Calculated properties

LDA run on orthorhombic potassium tritelluride (space group Pnma), Te-site S (6-fold site), 1 out of 24 finished: calculated largest energy gap near the Fermi level = 0.320 eV, calculated HOMO-LUMO gap = 0.320 eV
HSE06 run on YPd5Al2 (space group I4/mmm), (100) surface, 6.1 Å film finished: calculated band gap E_g = 0.00 eV
HSE06 run on Hf2Nb3C5 (space group C2/m), Ta substituting for Nb (site 1 of 2), 1 in 9 finished: substitutional energy = -0.22 eV
PBEsol run on tetragonal IrGaAl4 (space group I41/amd), (010) slab, 6.3 Å thick layer finished: E_surf = 1.45 J m⁻²
PBEsol run on orthorhombic YAuAl (space group Pnma) finished: formation energy from the elements = -0.85 eV/atom
WC run on rhombohedral Cs4BeP2 (space group R-3m), neutral Cs vacancy (16-fold site), pure-element reservoirs, 28-atom supercell (remark: doubtful: it includes the strain energy of another functional's geometry) finished: E_f = 1.60 eV
r²SCAN run on monoclinic Fe3Co2Ni5 (space group P2/m) (remark: doubtful: it includes the strain energy of another functional's geometry) finished: formation energy from the elements = -0.07 eV/atom
HISS run on hexagonal Zr2Co3Al (space group P63/mmc), Co-site Pt, with 5.56% platinum (remark: doubtful: the average over energy may be far from the value at the Fermi level itself, and can even change the other way) finished: electronic DOS in a window of about ±0.4 eV centered on the Fermi energy = 0.445 states/eV per atom
PBEsol run on InAl2As3 (space group Pmn21), (100) surface, 8.2 Å film finished: conduction band minimum below the vacuum level = 4.14 eV
r2SCAN+D3(BJ) run on monoclinic Mo4ReS9Te (space group Cm), 2D form, 1 layer thick finished: formation energy from the elements = -0.77 eV/atom
vdW-DF-C09 run on orthorhombic CsRbC2O2 (space group Cmcm) (remark: doubtful: it includes the strain energy of another functional's geometry) finished: ΔH_mix relative to CsCO (I4/mmm) and RbCO (I4/mmm) = 6.851 meV per atom
r²SCAN run on ScRu6P4 (space group P-6m2), neutral Ru vacancy (11-fold site), 33-atom cell finished: mean radial displacement of the defect's first coordination shell (positive outward) = -0.063 angstrom, largest displacement of a host atom = 0.241 angstrom